LMBJ run on Li3AgH4Se2S2 (P2), 2 + 2 superlattice finished: CBM effective mass = 0.63 m_0
PBEsol run on cobalt distannide (I4/mcm, No. 140) finished: a = 6.280 Å, unit-cell edge length c = 5.398 Å, ρ_calc = 9.248 g/cc, average nearest-neighbor distance = 2.701 Å, mean interatomic distance between tin and its 15 nearest neighbouring atoms = 3.121 Å; vs observed: a = 6.35, c = 5.44 Å (C16)
PET-OMat-S (machine-learned potential) run on Al2SSe2 (I41md) finished: C44 = 19.02 GPa, maximum zone-centre vibrational frequency of the computational cell = 481.5 1/cm, Poisson's ratio from the Hill-averaged bulk and shear moduli = 0.216, speed of sound (longitudinal, polycrystalline) = 4.275 km/s, polycrystalline shear wave velocity = 2.572 km/s, Debye temperature (elastic) = 278.4 K
vdW-DF-cx run on Hf2Zr2C (hafnium zirconium carbide) (P4/mmm, No. 123), 1/1 SL finished: density of states within about 0.4 eV of the Fermi energy = 1.083 states/eV per atom